Computed values

Formula & Symmetry & Case & Theory & Remark & Result \\
\hline
isolated In adatom on an unsupported GaS monolayer & - & - & hybrid DFT (HSE06) & not checked against measurements & neutral defect formation energy relative to bulk In 1.79 eV \\
P-4m2 GaAlAs$_2$ with 3.4×10²⁰ Zn atoms/cm³ occupying 3.12% of the Ga positions & - & ordered alloy, neutral dopants in a periodic supercell, undoped r2SCAN lattice parameters, without SOC & TASK on r2SCAN geometries & the same calculation in HSE06 missed its lab check & m*$_{opt}$ (holes) 0.481 mₑ; unscreened plasma energy ħω_p 0.990 eV \\
amorphous ternary oxide containing indium and zinc in a mole ratio of 1 to 5 & - & O atom (bonded to 4 Zn; 2.27 Å from the defect) at interstitial H (charge +1; as a hydroxyl; nearest metals Zn at 2.4 Å, Zn at 2.4 Å, Zn at 2.6 Å, Zn at 2.6 Å and In at 2.7 Å) & DFT (r2SCAN) & not checked against measurements; a learned potential made the glass; without the cell's charged background, about 0.2 eV higher per unit of positive charge; with the core hole its sign may differ & initial-state contribution to the O 1s binding energy shift from the average over O atoms in the defect-free film 0.30 eV; change in the atom's initial-state O 1s binding energy on introducing the defect 0.10 eV \\
amorphous In-Zn oxide (In:Zn = 5:1) & - & O atom (bonded to 4 In; 3.15 Å from the defect) at interstitial H (charge -1; as H on metal; nearest metals In at 1.9 Å, In at 1.9 Å, In at 3.1 Å, In at 3.3 Å and Zn at 3.4 Å) & DFT (r2SCAN) & such values missed their lab check; a learned potential made the glass; usually not the lowest form at this charge & ¹⁷O NMR quadrupolar coupling parameter C_Q -2.34 MHz; EFG asymmetry parameter η 0.48 \\
H/Si(110) (H-capped everywhere but the reacting site) & - & band of the bend of SiH bonded to three Si (8 modes per cell) at the reacting site after the step BCl3(g) → BCl2* + Cl* (at two bonded surface atoms (bare Si and bare Si)), 1.3 nm² surface cell & r2SCAN+rVV10 & the product may have lower forms & harmonic vibrational frequency of the band's lowest mode 594 cm^-1; harmonic wave number of the uppermost mode in the band 653 cm^-1 \\
wurtzite AlN & P63mc & Pd on Al's site, charge -3 & DFT (r2SCAN) & - & Q_N (Bader, single atom at r = 3.3 Å from the defect centre) -2.41 e \\
bare Al(111) slab & - & surface Al atom (bonded to 8 Al, and to O of the adsorbate; level with the adsorbate-free surface's top heavy atom) beside reacted W(CO)6 (split into C6O5W (on Al) and O (on Al)), θ = 0.91 nm⁻² & r2SCAN ΔSCF on r2SCAN+rVV10 geometries & its lab check passed, but had no case like this; other products may be lower & Al 2p3/2 binding energy (referenced to the Fermi level, calibrated to one measured line) 73.08 eV; aluminum 2p3/2 core-electron binding energy shift (ΔCEBE) from the same level in the substrate 0.43 eV; Al 2p3/2 XPS shift due to initial-state effects, measured from the substrate's own peak 0.33 eV; final-state component of the Al 2p3/2 CLS (referenced to the substrate line) 0.10 eV \\
reaction HI* → H* + I* on Ru(0001) precovered with 1.3 cod per nm² & - & 1.59 nm² cell, cod: 1,5-cyclooctadiene & harmonic transition-state theory on optB88-vdW//rev-vdW-DF2 & the same calculation in rev-vdW-DF2 missed its lab check on clean surfaces' barriers; any barrier to entering the layer is left out; the saddle is mainly another motion than the bond's breaking & base-10 logarithm of the reaction probability per incident gas molecule at 300 °C, if not blocked by the layer 0.0 \\